Calculated properties

DFT (PBEsol) gives a (100)-oriented surface of tetragonal Ta₆VFe intermetallic in I4/mmm, #139 (6.7 Å thick layer) (remark: doubtful) a density of states N(E) averaged over approximately E_F ± 0.2 eV of 1.237 states/eV per atom.

HSE12s predicts that a (100)-oriented surface of tetragonal SrCaNb₂O₆ (strontium calcium niobium oxide) in I4̄2m, #121 (11.2 Å thick layer) has a density of states N(E) averaged over approximately E_F ± 0.2 eV of 0.321 states/eV per atom.